DFT results

| Compound | Space group | Case | measured | Theory | Result |
|---|---|---|---|---|---|
| Li2Ti4C5 | P-3m1 | - | - | GGA-PBEsol | shear modulus 87 GPa; Young's modulus 215 GPa |
| CdAsP | P4_122 | - | - | r2SCAN meta-GGA | shear modulus 25 GPa; Young's modulus 64 GPa |
| Rh3Zn2Al | P-3m1 | - | - | r2SCAN meta-GGA | density 9.76 g/cm³; energy above competing phases 1 meV/atom; cohesive energy 4.53 eV/atom; states at Fermi level 0.32 per eV per atom |
| ruthenium tetraphosphide (RuP4) | P4_12_12 | (210) facet | - | r2SCAN meta-GGA | surface energy 1.4 J/m² |
| SrMo2O7 | P2_1/c | temperature: 300 | - | Boltzmann equation in r2SCAN | mean lattice thermal conductivity in r2SCAN at 300 K 0.77 W/(m K); lattice thermal conductivity in its worst direction at 300 K by the Boltzmann equation in r2SCAN 0.63 W/(m K); ratio of the best direction's lattice thermal conductivity to the worst's at 300 K by the Boltzmann equation in r2SCAN 1.45; mean width of the phonons, as a share of their frequency, at 300 K by the Boltzmann equation in r2SCAN 6.99 %; share of the lattice thermal conductivity that is tunnelling between modes at 300 K by the Boltzmann equation in r2SCAN 54.14 % |
| lanthanum tantalate (LaTaO4) | P2_1/c | - | - | HSE06 hybrid DFT | calculated band gap 5.6 eV |
| Na2Ta4O11 | R-3c | no spin | - | r2SCAN+U | bulk modulus 166 GPa |
| IrB | F-43m | - | - | HSE06+D3 | magnetic moment 0.0 μB per atom |
| indium monoselenide (InSe) | R3m | - | smallest direct gap = 1.35 eV (rhombohedral), density = 5.59 g/cm³ (rhombohedral) | HSE06+D3 | calculated least direct gap 1.13 eV; density 5.72 g/cm³; energy above competing phases 7 meV/atom |
| CaO2 | C2/c | - | - | r2SCAN meta-GGA | magnetic moment 0.0 μB per atom |
| CdIn2SnP4 | I-4 | - | - | G0W0 with spin-orbit coupling | calculated band gap 1.2 eV |
| Th3Si2Se | Immm | spin-orbit: if heavy | - | the Boltzmann equation for a metal (r2SCAN, scaled by Ziman's formula, with PBEsol's spin-orbit correction) | phonon-limited resistivity at 77 K by Ziman's formula in r2SCAN, with any correction for spin-orbit coupling 3.77 μΩ cm |